Simulation summary

1. the aqueous half-reaction [RuO2(OH)(H2O)2]⁺ + H2O + 2 e⁻ ⇌ [Ru(OH)5(H2O)]⁻: ωB97M-V/SMD//B3LYP-D4 with no outer waters and a literature proton hydration energy (remark: this method missed its lab check; the method's mean absolute error on like measurements is 0.49 V; a closed shell was kept, though an open one is lower) standard reduction potential vs. SHE 1.25 V
2. gaseous AlMe2(CH2tBu)⁺, doublet, cation of: dimethyl(neopentyl)aluminium: ωB97X-D3(BJ) Al Hirshfeld charge 0.63 e, q_Hirshfeld per Me ligand -0.08 e, Hirshfeld charge on the neopentyl ligand 0.52 e, unpaired spin population on aluminum from Hirshfeld analysis 0.13, Hirshfeld spin population on each methyl ligand 0.04, Hirshfeld spin population on the neopentyl ligand 0.77
3. amorphous phase of In-Ga-Zn-O with 4:2:3 cation stoichiometry, O atom (bonded to 3 In and 1 Zn at 1.99 to 2.28 Å), undefected host, quenched structure no. 4: r2SCAN (remark: such values missed their lab check; a learned potential made the glass) ¹⁷O quadrupole coupling C_Q (eQV_zz/h) 2.10 MHz, quadrupolar asymmetry 0.71
4. gaseous ScF, name: scandium monofluoride: ωB97M-V//ωB97X-D3(BJ) (remark: spin-contaminated) adiabatic IP 6.46 eV
5. freestanding (10-10)-oriented film of wurtzite AlN (P63mc, 6 cation layers thick), 4 adsorbed H2O per face in a 2×1 cell (31 Å²): r2SCAN+rVV10 (remark: not checked against measurements; sensitive to the arrangement of H) vacuum-level difference ΔE_vac between the two sides (absolute value) 0.00 eV, ionization potential change ΔI compared with the bare slab (bulk valence band top to vacuum level, both faces averaged) 0.78 eV
6. zero-bias junction of FE HfO2(111) (Pca2_1) with N-terminated MoN(0001) on both sides, 6 cation planes thick, NiAs-type MoN strained to fit the film, abrupt single-domain model, polarization counted from cubic fluorite, at the interface that the polarization points away from: r2SCAN+rVV10 (remark: not checked against measurements; the electrode is strained by up to 5.9%; an electrode reconstructed) vertical distance between the outermost film cations and the electrode's surface plane 2.48 Å, out-of-plane buckling of the electrode's atomic layer adjacent to the film 0.18 Å, net Bader charge on the half of the electrode adjacent to the interface -1.80 e/nm², average Bader charge per O atom in the film's outermost O layer -1.04 e, signed distance from the film's outermost cation plane to its outermost oxygen atom (outward positive) 1.18 Å
7. rock salt Al0.75Sc0.25N with O on 12.5% of the anion sites and compensating vacancies on 4.17% of the cation sites, stress-free, one quasi-random Al34Sc12N42O6 cell: LDA (remark: not checked against measurements) cell parameter a 4.132 Å
8. CH3CH2CHCH2* dissociation to CH3CHCHCH2* + H* at the (111) surface of iridium: harmonic transition-state theory on optB88-vdW//rev-vdW-DF2 (remark: the same calculation in rev-vdW-DF2 missed its lab check on barriers) base-10 logarithm of the forward reaction rate constant in s⁻¹ at 200 °C 7.9, base-10 logarithm of the forward reaction rate constant in s⁻¹ at 300 °C 8.8, base-10 logarithm of the forward reaction rate constant in s⁻¹ at 400 °C 9.4, log10(k_rev/s⁻¹) at 300 °C, per site at unit coverages 4.4, log₁₀ of the surface reaction probability per collision from the gas phase at 300 °C 0.0
9. orthorhombic Sr2Pt2Cd (Immm), structure optimized with r2SCAN, axes chosen so that c > b > a: HSE06 + Boltzmann transport with a constant mean free path (remark: the same calculation in r2SCAN missed its lab check) single-band carrier concentration at 295 K from the absolute value of the mean RH 8.20 ×10²² cm⁻³, Hall mobility μH at 295 K per nanometer of mean free path 0.469 cm2/V·s
10. SiO2 on the polar faces of 4H-SiC, Si atom (bonded to 3 O at 1.61 to 1.64 Å and 1 C at 1.90 Å; 2.4 Å from the defect's centre; 1.2 Å into the amorphous SiO2 from the interface at the C face (000-1) of 4H-SiC) at interstitial C (charge -1; spin moment 1 μB; 1.8 Å into the amorphous SiO2 from the interface at the C face (000-1) of 4H-SiC) in a stack: HSE06 ΔSCF (remark: atoms' shifts narrowly missed their lab check; one small model of the interface; the mean of any spin-split line; the frozen core made Si's shifts 12% too large in test molecules) Si 2p core-level shift relative to the same atom in the defect-free structure -1.17 eV
11. adsorbed TaCl5 on an unsupported MoS2 monolayer, 0.72 intact molecules per nm²: HSE06-D3//r2SCAN+rVV10 (remark: not checked against measurements) energy of adsorption, negative when adsorption is favorable -0.84 eV
12. TiN(111), with a full layer of O in the places of the next N, surface O atom (bonded to 3 Ti; level with the surface's top heavy atom; one of 12 alike): r2SCAN ΔSCF on r2SCAN+rVV10 geometries (remark: its lab check passed, but had no case like this; an idealized termination) Fermi-referenced O 1s XPS binding energy calibrated to a single measured peak 529.99 eV
13. C_i (intralayer) in free-standing monolayer 1T-PtSe2: r2SCAN+rVV10 (remark: the same atoms are lower as another defect; not checked against measurements) formation energy when neutral (from graphite) 3.91 eV
14. the gas-phase dissociative ionization e⁻ + SnMe3(OPh) → SnMe2(OPh)⁺ (rearranged) + CH3 + 2 e⁻: r2SCAN-D4//ωB97X-D3(BJ) (remark: not checked against measurements) minimum energy thermochemically required for the reaction at 0 K 9.18 eV
15. cymene adsorbed on Ru(10-11), cymene: p-cymene: rev-vdW-DF2 (remark: this method missed its lab check on binding energies) Gibbs adsorption energy within the harmonic approximation at 200 °C and 10 Pa -1.55 eV, Gibbs adsorption energy within the harmonic approximation at 300 °C and 10 Pa -1.24 eV, Gibbs adsorption energy within the harmonic approximation at 400 °C and 10 Pa -0.93 eV
16. monoclinic HfO2, space group P21/c, doped with barium (6.25% of cation sites) and containing 3.12% compensating oxygen vacancies, Hf30Ba2O62 SQS supercell, one configuration, matched to the polar phase's (001) plane at 0% biaxial strain, own lowest-energy orientation: r2SCAN+rVV10 mean Bader net atomic charge on barium 1.53 e, mean Bader net atomic charge on hafnium 2.71 e, mean Bader net atomic charge on oxygen -1.36 e
17. splitting of SiBrCH3* into CH3* and SiBr* on the Mo3Si(110) surface with silicon as the outermost layer: optB88-vdW//rev-vdW-DF2 (remark: not checked against measurements) ΔEr (each adsorbed species calculated separately) 0.33 eV
18. hexagonal osmium (P6_3/mmc), freestanding NW (wire axis ∥ [2-1-10], D = 2.12 nm), 69 atoms per unit cell: r2SCAN DOS at EF 0.827 states/(eV atom)
19. aniline adsorbed on bare Si0.5Ge0.5(100), with buckled dimers (p(2×2)), 0.82 intact molecules per nm²: RPBE-D3//r2SCAN+rVV10 (remark: the same calculation in r2SCAN+rVV10 missed its lab check; one random arrangement of the alloy) energy of adsorption, negative when adsorption is favorable -1.25 eV
20. (C, O)-codoped wurtzite Al0.75Sc0.25N (2.08% and 2.08% of anion sites, respectively), stress-free, Al36Sc12CN46O SQS supercell, one configuration, monodomain: LDA (remark: not checked against measurements) piezoelectric coefficient e33 2.66 C m⁻², piezoelectric coefficient e31 -0.82 C m⁻², piezoelectric coefficient e15 -0.28 C m⁻², piezoelectric modulus e31,f of a laterally clamped film -2.44 C m⁻²
21. electron-attachment-induced fragmentation of vapor-phase RuBr(CO)4 into Ru(CO)4⁻ and neutral Br: r2SCAN-D4//ωB97X-D3(BJ) (remark: not checked against measurements) minimum energy thermochemically required for the reaction at 0 K 0.35 eV
22. oxygen interstitial in an amorphous Al2O3 capacitor stack with TiN(001) electrodes and 5.2 additional O atoms per nm², 9.0 Å from the electrode's outer plane at interface 2, in the amorphous Al2O3, 8.6×10¹³ per cm²: HSE06 (remark: one site in one model; includes a wider rearrangement of the stack; a lone defect's would differ; only one void was searched; not checked against measurements) defect formation energy for electrons exchanged with the electrode Fermi level, with respect to O2 molecules 0.05 eV
23. monoclinic hafnium dioxide (P2_1/c), shear along [-100] on (011) with the remaining stresses relaxed, baddeleyite cell with a < b < c and β = 100°: PBEsol true stress in shear at 1.4% strain 1.50 GPa, true stress in shear at 3.5% strain 3.82 GPa, true stress in shear at 7% strain 7.67 GPa, true stress in shear at 10.5% strain 11.5 GPa, true stress in shear at 14% strain 15.0 GPa, true stress in shear at 15.8% strain 16.5 GPa
24. amorphous TiO2 with 4.1×10¹⁴ OH/cm², reaction O-[C4H12NSi]* + Ti(NMe2)4 → O-Ti(NMe2)3* + [C4H12NSi]NMe2* (Ti(NMe2)4 = tetrakis(dimethylamido)titanium) at a full inhibitor layer of bis(dimethylamino)dimethylsilane (bound by SiMe2(NMe2)2 + H* → SiC4H12N* + C2H7N; 2.0 per nm²), less one molecule per cell,, at a gas pressure of 10 Pa, in a 1.46 nm² simulation cell: transition-state theory on r2SCAN+rVV10 (remark: not checked against measurements; from a constrained structure, not a true saddle; one patch of a glass that a learned potential made; the true top may be higher; with estimated vibrations) log10 of the first-order pre-exponential factor for reaction of the adsorbed species in s⁻¹ at 250 °C 13.1, common logarithm of the forward reaction rate coefficient (per second, from the adsorbed state) at 250 °C -5.8
25. am-InGaZnO4, Ga atom (bonded to 4 O; 2.29 Å from the defect) at interstitial H (charge +1; as a hydroxyl; nearest metals Ga at 2.3 Å, Zn at 2.4 Å, Zn at 2.6 Å, In at 2.8 Å and In at 2.8 Å): r2SCAN (remark: not checked against measurements; a learned potential made the glass; includes a lasting rearrangement of the glass; without the cell's charged background, about 0.2 eV higher per unit of positive charge; with the core hole its sign may differ) initial-state Ga 1s binding energy relative to the average for gallium in the defect-free film -0.17 eV, initial-state Ga 1s core-level binding energy shift relative to the same atom in the defect-free structure -0.08 eV
26. the reaction SiHI2* → SiHI* + I* on Si-terminated IrSi(011) (axes b < a < c): rev-vdW-DF2 (remark: this method missed its lab check) activation energy from the adsorbed reactant 0.07 eV
27. β-Si3N4(0001) with 6.0 NH2 and 6.0 NH per nm², after adsorbing 5.3 HCl per nm², reaction HCl(g) → HCl(surface, split or whole), 1.50 nm² cell: RPBE//r2SCAN+rVV10 (remark: not checked against measurements) avg. reaction energy, zero to current coverage -0.69 eV, mean energy of reaction for raising the coverage from 4.0 per nm² to this value -0.94 eV
28. amorphous phase of In-Ga-Zn-O with 1:3:2 cation stoichiometry, In atom (with a share of the trapped electrons; neighbours O at 2.07, 2.17 and 2.24 Å; nearest metal In at 2.91 Å; 1.82 Å from the defect) at an O vacancy (charge 0; the missing O was bonded to 2 In, 1 Ga and 1 Zn; nearest metals In at 1.8 Å, In at 1.9 Å, Ga at 2.2 Å, Zn at 2.5 Å and Ga at 3.6 Å): HSE06 on r2SCAN geometries (remark: such values missed their lab check, which had only other elements; a learned potential made the glass; the sign means little, as η is near 1) ¹¹⁵In quadrupolar coupling constant C_Q 298 MHz, quadrupolar asymmetry 0.96
29. gas-phase reaction WF6 + Si(OCH3)(OSiH3)3 → W(OSi(OSiH3)3)F5 + CH3F, second reactant: a molecular model of a methoxy group; surface modeled: silica: transition-state theory with Eckart tunneling on ωB97M-V//ωB97X-D3(BJ) (remark: not checked against measurements) log10 k at 100 °C (high-pressure limit, k in cm³ molecule⁻¹ s⁻¹) -46.4, log10 k at 200 °C (high-pressure limit, k in cm³ molecule⁻¹ s⁻¹) -40.0, log10 k at 300 °C (high-pressure limit, k in cm³ molecule⁻¹ s⁻¹) -35.7, log10 k at 400 °C (high-pressure limit, k in cm³ molecule⁻¹ s⁻¹) -32.7
30. polar Pca2₁ phase of HfO2 with 3.12 cat.% Mg and compensating vacancies on 1.56% of O sites, (001) film, 0% biaxial strain, Hf31MgO63 SQS cell, homogeneous polarization switching with polar and spacer layers interchanged: r2SCAN+rVV10 mean anion displacement between the two polarization states, relative to the cations 0.550 Å, path-averaged effective charge of an anion -1.95 e
31. orthorhombic titanium monosilicide (Pnma), antisite mixing between the sublattices, degree of long-range order η = 0.50, 1 for perfect order, 0 for a random alloy: r2SCAN on PBEsol geometries (remark: run without spin, though such a defect may be magnetic; the lattice partly rebuilt itself on relaxing; a cell changed shape, which a film might not allow) approximate percentage of the projected density of states at EF on Ti atoms 93 %, approximate percentage of the projected density of states at EF on Si atoms 7 %
32. orthorhombic YCoGe2 (Cmcm), relaxed using the r2SCAN functional, c the shortest axis and b the longest: PBEsol Sharvin conductance per unit area through the (001) plane 0.701 ×10¹⁵ S/m², Sharvin conductance per unit area through the (100) plane 0.603 ×10¹⁵ S/m², Sharvin conductance per unit area through the (010) plane 0.314 ×10¹⁵ S/m², Sharvin conductance per unit area through the (110) plane 0.592 ×10¹⁵ S/m², Sharvin conductance per unit area through the (101) plane 0.667 ×10¹⁵ S/m², Sharvin conductance per unit area through the (011) plane 0.687 ×10¹⁵ S/m²